1. ScTiMn4 (space group R3m), (01-12) surface: r²SCAN surface energy 1.89 J/m²
2. Cu2RuWO6 (space group P2/c): r²SCAN formation energy -1.32 eV per atom
3. CrWO4 (space group I4_1md), transition: Curie: HSE06 fit to orders Curie-Weiss temperature by the fit to orders in HSE06 100 K
4. molybdenum ferrite (Fe2MoO4) (space group C2/m): r2SCAN+U, by a search for non-collinear orders net moment with spins free to turn 0.37 μB per formula unit